DFT results

- the reaction CCH2CH2C* + O* → CCH2CHC* + OH* on Ru(0001): rev-vdW-DF2 (remark: not checked against measurements) Δ_rE for separately adsorbed species 0.52 eV
- reaction MoO(CH3)Cl3* + H* → MoOCl3* + CH4* on the Mo(321) surface: RPBE//rev-vdW-DF2 (remark: this method puts whole depositions too far uphill) Δ_rE for separately adsorbed species -0.36 eV
- methylated amorphous SiO2 with 2.8 Si-CH3/nm² and 1.4 OH/nm² (model of SiOCH), reaction O-H* + PH2(tBu) → O-PH(tBu)* + H2 (PH2(tBu) = (tert-butyl)phosphine), slab cell with a surface area of 1.45 nm²: optB88-vdW//r2SCAN+rVV10 (remark: not checked against measurements; one patch of a glass that a learned potential made; the slab may have a lower form) final-state energy with products adsorbed, relative to reactants at infinite separation -0.52 eV, ΔE_rxn (separated reactants → separated products) -0.43 eV, by-product desorption energy 0.09 eV